Computed values

Bi2Sb2Se3Te3 in No. 10, atomically thin sheet, number of layers: 1 / HISS+SOC / computed smallest direct gap: 0.781 eV
Ti2PtNi2(100) surface in No. 127, 13.4 Å thick film / vdW-DF3-opt2 / work function: 4.2 eV